Simulation summary

Compound & Space group & Method & Remark & Mixing enthalpy with respect to C2/m HfPtS4 and C2/m HfZrS4 [meV/atom] \\
\hline
triclinic Hf2ZrPtS8 & No. 2 & PBE0 & doubtful: it includes the strain energy of another functional's geometry & 36.68 \\